DFT results

We ran LDA on InAsS (P2₁/m) (+2.4% uniaxial strain along [100], other dimensions held) and found that its min. optical phonon freq. at Γ (imag. as negative) is 25.56 1/cm.
When HfTiC (Pmn21) is calculated with PET-OMat-S (machine-learned potential), the min. optical phonon freq. at Γ (imag. as negative) is 65.29 1/cm.
When La6MoO12 (R-3) is calculated with PBEsol, the min. optical phonon freq. at Γ (imag. as negative) is 83.98 1/cm, the mean high-frequency relative permittivity is 5.049, the directionally averaged long-wavelength refractive index is 2.247 and the optical anisotropy Δn (ne − no) is -0.080.
We ran MACE-MPA-0+D3(BJ) (machine-learned potential) on InAsS₃ (Cmc2₁) and found that its min. optical phonon freq. at Γ (imag. as negative) is 39.32 1/cm.